Computed values

Compound & Space group & System & Theory & Remark & Cell spin magnetic moment [Bohr magnetons] & Highest spin moment of any atom [Bohr magnetons] \\
\hline
francium sodium aluminum chloride Fr2NaAlCl6 & Fm-3m & substitutional lead impurity at the sodium site, sublattice concentration 1/4 & LDA & - & 0.997 & 0.235 \\
In$_{4}$Al$_{3}$P$_{3}$As$_{4}$ & #8 & Ge substitutional on Al (site 2 of 3), 1 in 9 & r²SCAN+D3(BJ)-ATM & doubtful & 0.333 & 0.049 \\